DFT results

We ran LDA on KMgN3O6 in R3 and found that its conduction-band effective mass is 3.42 mₑ. We ran optB88-vdW on TaNb₅ in Cmmm and found that its average DOS within approximately ±0.2 eV of the Fermi level is 1.505 states/eV per atom.